1. Y₂IrO₆ (space group #14): r2SCAN, with HSE06's ε∞ static dielectric constant 16.0
2. Na₁₁AgAl₄F₂₄ (space group #146): DFT-r2SCAN static dielectric constant 9.2